Calculated properties

With r²SCANh, we obtain for AgCu23Ta8Se32 [P-42m] a calculated band gap of 2.40 eV.
With r²SCAN+rVV10, we obtain for a (001)-oriented BaLaO surface [P4/nmm] a surface energy σ of 0.46 J/m^2.
With r²SCAN+rVV10, we obtain for neutral V_S in BiInS3 [P21/m] (S-rich limit) an energy of formation of 1.49 eV.
Calculations on interstitial Ni in ZrSi2O6 [C2/c] with the study of a defect (r²SCAN, against HSE06's band edges) yield a defect formation energy E_f (EF at midgap, most favorable chemical potentials) of 1.77 eV and an interstitial formation energy at mid-gap (elemental reference) of 1.77 eV.